Computed values

HSE06 ΔSCF run on Si(110)–SiO2 interface, Si atom (bonded to 1 H at 1.70 Å and 4 Si at 2.34 to 2.52 Å; bonded to the added H; 7.0 Å into the Si from the interface) at interstitial H (charge -1; 8.4 Å into the Si from the interface) in a stack (remark: atoms' shifts narrowly missed their lab check; one small model of the interface; the frozen core made Si's shifts 12% too large in test molecules) finished: binding-energy shift of the Si 2p photoemission line from its mean position in the defect-free Si interior = -0.46 eV
LAK on r²SCAN geometries run on GaSb (F-43m) with Ge on 3.12% of the Ga sites (5.5×10²⁰ cm⁻³), periodic array of neutral dopants, at the undoped r2SCAN+rVV10 lattice, no spin-orbit coupling (remark: not checked against measurements) finished: height of the Fermi level above the conduction band bottom for rigid-band doping of the pure crystal to the same free-electron density = 0.464 eV, density of states at the Fermi energy for a rigid-band model of the pristine host with equal electron density = 3.2e+21 per eV per cm³
rev-vdW-DF2 run on MoI4 adsorbed on Mo(110) with an B precoverage of 23.2 nm⁻², slab cell with a surface area of 1.12 nm² (remark: this method missed its lab check on clean surfaces) finished: adsorption energy, with more negative values meaning stronger binding = -4.29 eV
DFT (PBEsol) run on w-Al0.75Sc0.25N with 6.25% O on the anion sublattice and 2.08% compensating vacancies on the cation sublattice, (0001) thin film, +2% epitaxial strain, one Al35Sc12N45O3 SQS supercell, lowest unconstrained path found for ferroelectric switching of 48 f.u. (remark: not checked against measurements) finished: polarization switching barrier = 54.9 meV per formula unit
r²SCAN-D4//ωB97X-D3(BJ) run on gas-phase ion-pair formation e⁻ + MgCl(NMe2) → MgCl⁻ + NMe2⁺ (rearranged) + e⁻ (remark: not checked against measurements) finished: thermochemical threshold at 0 K = 7.15 eV
PBEsol on HSE06 geometries run on rutile GeO2 in P42/mnm, technetium atom occupying a germanium lattice site, charge -1, spin 1, about D2h symmetry, nucleus: Ge with 6 O at 1.83 to 1.93 Å, 2.9 Å from the atom with the most spin, mean of 2 alike finished: ⁷³Ge NQCC (eQV_zz/h) = -25.2 MHz, Voronoi spin population of the atom = 0.003 electrons
r²SCAN with half a core hole run on amorphous In-Zn-O with In:Zn = 2:1, O atom (neighbours Zn at 2.06 Å (which has 4 O), In at 2.17 Å (5 O), In at 2.18 Å (6 O), In at 2.18 Å (5 O); 3.25 Å from the defect) at an O vacancy (charge 0; the missing O was bonded to 3 In and 1 Zn; nearest metals In at 1.6 Å, Zn at 1.8 Å, In at 2.0 Å, In at 2.9 Å and In at 3.7 Å), 1 eV line broadening, absolute energy scale set by the measured peak of ZnO (remark: not checked against measurements; a learned potential made the glass; includes a lasting rearrangement of the glass) finished: σ_peak (O K-edge absorption, 1st of 2 peaks) = 0.82 Mb, X-ray absorption cross-section σ at the 2nd of 2 O K-edge peaks = 1.33 Mb
r²SCAN+rVV10 run on a free-standing (-101) film of 8 cation layers cut from monoclinic (P21/c) Hf0.5Zr0.5O2, Hf and Zr in alternate planes, with 1 NH3 taken up on each face per 35 Å² cell (remark: not checked against measurements) finished: expansion (+) or contraction (−) of the 2–3 cation layer spacing relative to bulk (numbering starts at the outermost layer, both faces averaged) = -0.8 %, expansion (+) or contraction (−) of the 3–4 cation layer spacing relative to bulk (numbering starts at the outermost layer, both faces averaged) = 0.9 %
r²SCAN ΔSCF on r²SCAN+rVV10 geometries run on clean NiSi(010) slab (Miller indices referred to the Pnma cell with b shortest), Ru atom (bonded to H and 6 C, and to 2 Si and Ni of the surface) of intact adsorbed Ru(EtCp)2, surface concentration Γ = 0.44 nm⁻² (remark: its lab check passed, but had no case like this; the thin slab distorts; the surface is metastable, as it has a lower form; partly dissociated, with a bond stretched by over 18%; its calibration, in a metal, may not carry over; less sure for a transition metal in a compound) finished: Ru 3d5/2 binding energy (referenced to the Fermi level, calibrated to one measured line) = 280.06 eV
r2SCAN meta-GGA run on cubic Y2O3, silicon–vacancy defect pair (Si_Y–V_O), C1-symmetric defect with net charge +3 finished: average Si–O bond length over 4 bonds to the defect Si = 1.680 Å, net integrated spin magnetization = 0 μB
rev-vdW-DF2//r²SCAN+rVV10 run on freestanding MoSe2 monolayer with adsorbed NH2, associative (non-dissociative) adsorption at 0.66 nm⁻² (remark: not checked against measurements) finished: Ead (negative values indicate attraction to the surface) = -0.28 eV
ωB97M-V on a saddle from the learned potential OrbMol-v2 run on the gas-phase ligand exchange Ta(CH3)3Br2 + Al(CH3)3 → Ta(CH3)4Br + Al(CH3)2Br (remark: not checked against measurements; DFT didn't confirm this saddle) finished: electronic energy change from the separated reactants to the transition structure on the singlet potential energy surface = -36.4 kJ/mol
rev-vdW-DF2//r²SCAN+rVV10 run on NiCl2(10-14) with one added NiCl2 unit, reaction NiBr* + Cl* + HBr(g) → NiBr2* + HCl(g) at the added Ni atom (originally bonded to 4 Cl), 1.44 nm² cell (remark: not checked against measurements; its electronic state is in doubt) finished: reaction energy of the ligand's uptake = -0.08 eV
harmonic transition-state theory on r²SCAN+rVV10//rev-vdW-DF2 run on elementary step CH3CHCH2* → CH3CHCH* + H* at the Al/Ru-terminated (110) surface of RuAl (remark: the same calculation in rev-vdW-DF2 missed its lab check on barriers; the slab's lower magnetic state isn't used) finished: base-10 logarithm of the forward reaction rate constant in s⁻¹ at 200 °C = 11.5, base-10 logarithm of the forward reaction rate constant in s⁻¹ at 300 °C = 11.8, base-10 logarithm of the forward reaction rate constant in s⁻¹ at 400 °C = 12.1, log10(k_rev/s⁻¹) at 300 °C, per site at unit coverages = 8.1, log10 of the probability of reaction per surface impingement from the gas at 300 °C = 0.0
rev-vdW-DF2//r²SCAN+rVV10 run on a-Ta2O5 surface with OH coverage of 4.7 nm⁻², etch step *Ta + *OH + HF(g) → *Ta-F + H2O(g) (HF turning OH into H2O), site Ta initially bonded to O at 1.90, 1.90, 1.90, 2.04, 2.09 and 2.10 Å, 1.27 nm² cell (remark: not checked against measurements; one patch of a glass that a learned potential made; the surface is metastable, as it has a lower form) finished: E(separated products) − E(separated reactants) = 0.39 eV, ΔE_rxn (separated reactants → separated products, best site found) = -0.53 eV, energy of the adsorbed products relative to the separated reactants = -0.77 eV
r2SCAN meta-GGA run on zinc-blende GaAs in F-43m, boron–vacancy defect pair (B_Ga–V_As), total magnetization (μB): 0 for q = +1, 1 for q = 0, metastable minimum for q = 0 (remark: from an extrapolated curve; such barriers missed their lab check, and real ones can be far lower) finished: classical barrier for hole capture at charge state 0 (configuration-coordinate diagram) = 0.44 eV